Computed values

bare Mo(110) surface, reaction toluidine → C7H8N* + H* (by C-H scission; toluidine = p-toluidine), 1.12 nm² cell by rev-vdW-DF2//r2SCAN+rVV10 (remark: not checked against measurements) -> reaction energy (from the separated reactants to the adsorbed products, with the surface annealed) -3.91 eV
NiAl(110) with 4.3 Cl per nm² on the terrace, etch step *NiCl + *Cl → NiCl2(g) (the Ni is an adatom, and takes Cl from the terrace), 0.92 nm² cell by r2SCAN+rVV10 (remark: not checked against measurements) -> reaction energy (to the adsorbed product in its lowest form found) -0.37 eV
Ru(0001) clean surface, reaction GaMe3 → GaMe2* + Me* (dissociative adsorption), 1.01 nm² cell by RPBE//r2SCAN+rVV10 (remark: not checked against measurements) -> reaction energy (from the separated reactants to the product, at the best site found) -0.87 eV
Cl loss from SiCl$_{2}$N(C(CH$_{3}$)(NCH(CH$_{3}$)$_{2}$))(CH(CH$_{3}$)$_{2}$)* to give SiClN(C(CH$_{3}$)(NCH(CH$_{3}$)$_{2}$))(CH(CH$_{3}$)$_{2}$)* and Cl* on Ni-terminated δ-Ni$_{2}$Si(100) (cell with b < a < c) by r2SCAN+rVV10//rev-vdW-DF2 (remark: not checked against measurements) -> reaction energy (each species adsorbed separately) -0.60 eV
bare TiN(100) slab, reaction Ru(tmm)(CO)3 → Ru(tmm)(CO)2* + CO* (Ru(tmm)(CO)3 = tricarbonyl(trimethylenemethane)ruthenium) at a full inhibitor layer of ethanethiol (bound by EtSH → C2H5S* + ½ H2; 5.0 per nm²), less one molecule per cell,, 1.78 nm² cell by rev-vdW-DF2//r2SCAN+rVV10 (remark: not checked against measurements) -> reaction energy (from the separated reactants to the adsorbed products) -0.07 eV
the reaction star-C4* → CCC* + C* on Al/Sc-terminated Al3Sc(111), star-C4: three bare carbon atoms around a fourth by r2SCAN+rVV10//rev-vdW-DF2 (remark: not checked against measurements; an adsorbed atom has sunk below the surface) -> reaction energy (each species adsorbed separately) -0.30 eV
CoF$_{2}$(ads) → CoF(ads) + F(ads) on the Co(0001) surface by r2SCAN+rVV10//rev-vdW-DF2 (remark: this method puts whole depositions too far uphill) -> reaction energy (each species adsorbed separately) -0.26 eV
AlH$_{3}$Br(ads) → AlH$_{2}$Br(ads) + H(ads) on the W(110) surface by optB88-vdW//rev-vdW-DF2 (remark: this method puts whole depositions too far uphill) -> reaction energy (each species adsorbed separately) -0.19 eV
the reaction Ir(cyclo[CCHCHCHCH])* → Ir* + cyclo[CCHCHCHCH]* on Ir(211) by optB88-vdW//rev-vdW-DF2 (remark: this method puts whole depositions too far uphill) -> reaction energy (each species adsorbed separately) 0.32 eV
the reaction SiClI* → SiCl* + I* on Si-terminated Mo3Si(110) by rev-vdW-DF2 (remark: not checked against measurements) -> reaction energy (each species adsorbed separately) -0.13 eV
reaction AlH(N(CH3)3)* → Al(N(CH3)3)* + H* on Al-terminated θ-CuAl2(001) by optB88-vdW//rev-vdW-DF2 (remark: this method puts whole depositions too far uphill) -> reaction energy (each species adsorbed separately) 0.13 eV
bare Cu(111), reaction MeSH → SMe* + H* (by S-H scission; MeSH = methanethiol), 0.88 nm² cell by rev-vdW-DF2//r2SCAN+rVV10 (remark: not checked against measurements) -> reaction energy (from the separated reactants to the adsorbed products) -1.17 eV
otherwise H-covered Si(001)-2×1 with unrebonded SB steps, reaction Br* + H* → HBr(g) (recombinative desorption) at two neighbouring atoms of a step's edge (Ge-Br and Ge-H), 4.73 nm² cell by RPBE//r2SCAN+rVV10 (remark: not checked against measurements; a state with two lone dangling bonds may have a lower, spin-polarized form; its electronic state is in doubt) -> reaction energy (to the separated products) 1.88 eV, desorption energy of the gaseous product 0.00 eV
TiSi$_{2}$(131) surface step SiHN(CH$_{3}$)$_{2}$(ad) → SiN(CH$_{3}$)$_{2}$(ad) + H(ad) (Strukturbericht C54, Si/Ti-terminated, cell edges a < b < c) by rev-vdW-DF2 (remark: not checked against measurements) -> reaction energy (each species adsorbed separately) -0.03 eV
reaction cyclo[CCHCHCHCHCH]* → CHCHCHCHCHC* on Si-terminated tetragonal MoSi2(112) by RPBE//rev-vdW-DF2 (remark: not checked against measurements) -> reaction energy (each species adsorbed separately) 1.23 eV
non-crystalline SiO$_{2}$ with 4.1 surface OH groups per square nanometer, reaction MoF6 → MoF5* + F* at a full inhibitor layer of bis(dimethylamino)dimethylsilane (bound by SiMe2(NMe2)2 + H* → SiC4H12N* + C2H7N; 2.1 per nm²), less one molecule per cell,, 1.45 nm² cell by optB88-vdW//r2SCAN+rVV10 (remark: not checked against measurements; a product has no bond to the surface, and might desorb; one patch of a glass that a learned potential made; the reference layer relaxed to a lower form; the slab has a lower form) -> reaction energy (from the separated reactants to the adsorbed products) -0.96 eV
H-passivated Ge(001) (2×1) in which the first atom's dimer partner is one C atom, reaction H* + H* → H2(g) (recombinative desorption) at neighbouring atoms of two dimers in one row (Ge-H and Ge-H), 2.56 nm² cell by HSE06-D3(BJ)//r2SCAN+rVV10 with a ωB97M-V cluster correction (remark: not checked against measurements) -> reaction energy (to the separated products) 1.78 eV, reaction energy (to the adsorbed products, before desorption) 1.69 eV, desorption energy of the gaseous product 0.08 eV
surface scission of the Ni–CH$_{3}$NC(CH$_{3}$)NCH$_{2}$ bond, Ni(CH$_{3}$NC(CH$_{3}$)NCH$_{2}$)* → Ni* + CH$_{3}$NC(CH$_{3}$)NCH$_{2}$*, on NiSi(111) with mixed Ni/Si termination by optB88-vdW//rev-vdW-DF2 (remark: this method puts whole depositions too far uphill) -> reaction energy (each species adsorbed separately) 0.23 eV
the reaction O2* → 2 O* on Rh(111) precovered with 1.3 acac per nm², 1.57 nm² cell, acac: acetylacetonate by optB88-vdW//rev-vdW-DF2 (remark: not checked against measurements) -> reaction energy (each species adsorbed separately) -2.65 eV
dimer-reconstructed Si(100)-(2×1) surface with each dimer atom capped by one F, etch step (*Ge)SiF3 + F(g) → *Ge• + SiF4(g) (F• breaking the last Si-Ge back bond, from the Si side; once the site has reacted with 2 F2; Ge in place of three of the site's Si neighbours), 1.18 nm² cell by r2SCAN+rVV10 (remark: not checked against measurements) -> reaction energy (from the separated reactants to the separated products) -4.32 eV, reaction energy (from the separated reactants to the adsorbed products, before desorption) -4.85 eV, desorption energy of the gaseous product 0.53 eV
non-crystalline HfO$_{2}$ with 6.7 surface OH groups per square nanometer, reaction [C2H5O]* + MoO2Cl2 → Cl* + [C2H5O]MoO2Cl at a full inhibitor layer of ethanol (bound by EtOH + OH* → C2H5O* + H2O; 5.9 per nm²), 1.19 nm² cell by r2SCAN+rVV10 (remark: not checked against measurements; in the adsorbed product the ligand only bridges to the surface; one patch of a glass that a learned potential made) -> reaction energy (from the separated reactants to the adsorbed products) -0.37 eV
the reaction CH3NH* → CH2NH* + H* on Al/Rh-terminated RhAl(110) by r2SCAN+rVV10//rev-vdW-DF2 (remark: not checked against measurements) -> reaction energy (each species adsorbed separately) 0.13 eV
CH$_{3}$CHC* dissociation to CH$_{2}$CHC* and H* on the Mo/N termination of β-Mo$_{2}$N(001) by rev-vdW-DF2 (remark: not checked against measurements; the program warned about an electronic state) -> reaction energy (each species adsorbed separately) -0.08 eV
monoclinic ZrO$_{2}$(001) with a bridging hydroxyl coverage of 7.5 OH/nm², reaction O-H* + O-Hf(NMe2)3* → (O)2Hf(NMe2)2* + HNMe2 (later ligand exchange; following O-H* + Hf(NMe2)4 → O-Hf(NMe2)3* + HNMe2; the grafted Hf is bonded to two O and one OH of the surface), 1.07 nm² cell by r2SCAN+rVV10 (remark: not checked against measurements; other bonds change too) -> reaction energy (to the separated products) 0.85 eV, reaction energy (to the adsorbed products, before desorption) -0.19 eV, desorption energy of the gaseous product 1.04 eV